Formula, Symmetry, Method, Result
Na2VO(P2O7), P21/c, r²SCAN+U, magnetization 0.037 T
Ti8Pt7Al15, Imm2, r2SCAN, magnetization 0.023 T; spin polarization at EF 14 %